Computed values

Lu2O2(O2) [C2/m], v_Lu defect by r2SCAN with HSE06 band edges (remark: further charges may be stable) -> number of unpaired electrons (q = -2) 1, number of unpaired electrons (q = -3) 0.00
rutile GeO2 [P42/mnm], Ga on Ge's site by r2SCAN with HSE06 band edges (remark: further charges may be stable) -> number of unpaired electrons (q = 0) 1, number of unpaired electrons (q = -1) 0.00
polar orthorhombic ZrO2, Ti_Zr defect by r2SCAN with HSE06 band edges -> number of unpaired electrons (q = +2) 0.00, number of unpaired electrons (q = 0) 0.00, number of unpaired electrons (q = -1) 1, number of unpaired electrons (q = -2) 2
delafossite CuAlO2 [R-3m], Mg on Cu's site by r2SCAN with HSE06 band edges -> number of unpaired electrons (q = +1) 0.00, number of unpaired electrons (q = 0) 1, number of unpaired electrons (q = -1) 0.00
MgMoO4·H2O [P-1], Li_Mg defect by r2SCAN with HSE06 band edges -> number of unpaired electrons (q = +1) 0.00, number of unpaired electrons (q = 0) 1, number of unpaired electrons (q = -1) 0.00
Cu2ZnGeSe2S2 [Pmn2_1], v_Ge defect by r2SCAN with HSE06 band edges -> number of unpaired electrons (q = -1) 3, number of unpaired electrons (q = -2) 0.00, number of unpaired electrons (q = -3) 1
kyawthuite (BiSbO4) [C2/c], Cl on O's site, site 8f at 0.19 0.46 0.68 by r2SCAN with HSE06 band edges -> number of unpaired electrons (q = +1) 0.00, number of unpaired electrons (q = 0) 1, number of unpaired electrons (q = -1) 0.00
cristobalite-type BPO4 [I-4], N on O's site by r2SCAN with HSE06 band edges -> number of unpaired electrons (q = +1) 2, number of unpaired electrons (q = 0) 1, number of unpaired electrons (q = -1) 0.00
CsSeCN [Pnma], H_i defect by r2SCAN+rVV10 with HSE06 band edges -> number of unpaired electrons (q = +1) 0.00, number of unpaired electrons (q = 0) 1, number of unpaired electrons (q = -1) 0.00
olivine-type Mg2SiSe4, Al_Si defect by r2SCAN with HSE06 band edges (remark: further charges may be stable) -> number of unpaired electrons (q = 0) 1, number of unpaired electrons (q = -1) 0.00
Ca3In2Si3O12 [Ia-3d], Li on Ca's site by r2SCAN with HSE06 band edges (remark: further charges may be stable) -> number of unpaired electrons (q = 0) 1, number of unpaired electrons (q = -1) 0.00
ScO2 [C2/m], N on O's site, site 4i at 0.4 0 0.55 by r2SCAN with HSE06 band edges (remark: further charges may be stable) -> number of unpaired electrons (q = +3) 0.00, number of unpaired electrons (q = +1) 2, number of unpaired electrons (q = 0) 1, number of unpaired electrons (q = -1) 0.00
RbZn4(BO3)3 [P2/c], v_B defect, crystallographic site 2f, (x, y, z) = (0.5, 0.65, 0.25) by r2SCAN with HSE06 band edges (remark: further charges may be stable) -> number of unpaired electrons (q = +2) 1, number of unpaired electrons (q = +1) 0.00, number of unpaired electrons (q = 0) 1, number of unpaired electrons (q = -1) 0.00, number of unpaired electrons (q = -2) 1, number of unpaired electrons (q = -3) 0.00
SrSnV2O8 [C2/c], Mo on V's site by r2SCAN with HSE06 band edges -> number of unpaired electrons (q = +1) 0.00, number of unpaired electrons (q = 0) 1, number of unpaired electrons (q = -1) 0.00
4H-ZnS [P6_3mc], Li_Zn defect, Wyckoff position 2b at (1/3, 2/3, 0.25) by r2SCAN with HSE06 band edges (remark: further charges may be stable) -> number of unpaired electrons (q = 0) 1, number of unpaired electrons (q = -1) 0.00
Sb2O3 [Pccn], Sn on Sb's site by r2SCAN with HSE06 band edges -> number of unpaired electrons (q = +1) 0.00, number of unpaired electrons (q = 0) 1, number of unpaired electrons (q = -1) 0.00